Calculated properties

Calculations on the reaction O-H* + Ru(EtCp)(dmpd) → O-Ru(dmpd)* + EtCpH (Ru(EtCp)(dmpd) = (2,4-dimethylpentadienyl)(ethylcyclopentadienyl)ruthenium) on SiOCH model surface of methylated a-SiO2 (2.8 Si-CH3/nm², 1.4 OH/nm²) (1.45 nm² cell) with rev-vdW-DF2//r²SCAN+rVV10 (remark: r2SCAN+rVV10 missed its lab check on barriers; one patch of a glass that a learned potential made; the slab may have a lower form) yield an activation barrier (from the adsorbed state) of 1.66 eV and a transition-state energy (relative to the separated reactants) of 0.84 eV.
With ωB97M-V//r²SCAN+rVV10, we obtain for the etch step (*Ge)2SiCl2 + Cl2(g) → (*Ge)SiCl3 + *GeCl (Cl2 breaking the Si-Ge back bond; once the site has reacted with 1 Cl2; Ge in place of three of the site's Si neighbours) on Si(100)-(2×1):Cl with one Cl on each dimer atom (1.18 nm² cell) (remark: r2SCAN+rVV10 missed its lab check on barriers; a lower path may exist; includes the strain of a crowded layer) an activation barrier (from the adsorbed state) of 0.71 eV, a transition-state energy (relative to the separated reactants) of 0.49 eV, a reverse barrier of 3.09 eV and an overall barrier (largest rise from any state to a later one) of 0.71 eV.